formula; case; theory; remark; result
α-cristobalite SiO2(101) with 4.9 single silanols per nm²; "reaction O-SiMe3* + OH → O-SiMe2(OH)* + Me (ligand's substitution by a radical; following O-H* + SiMe3(NMe2) → O-SiMe3* + HNMe2; the grafted Si is bonded to one O of the surface), 1.63 nm² cell"; r2SCAN+rVV10; not checked against measurements; "E_ads before reaction (negative = bound) -0.29 eV; overall reaction energy at the best site found, separated reactants to separated products -2.17 eV"
H-terminated Si(001)-(2×1) except at the reaction site; reaction SiH3Cl(g) → SiH2Cl* + H* (dissociative adsorption) at the two atoms of one dimer (bare Si and bare Si), in-plane supercell area 2.36 nm²; rev-vdW-DF2//r2SCAN+rVV10; not checked against measurements; "E_ads before reaction (negative = bound) -0.39 eV; energy of the product relative to the separated reactants -2.23 eV"
H-terminated Si(001)-(2×1) except at the reaction site; reaction SnH4(g) → SnH3* + H* (dissociative adsorption) at the two atoms of one dimer (bare Ge and bare Ge), in-plane supercell area 2.36 nm²; ωB97M-V//r2SCAN+rVV10 with a CCSD(T) cluster correction; not checked against measurements; "E_ads before reaction (negative = bound) -0.50 eV; energy of the product relative to the separated reactants -2.31 eV"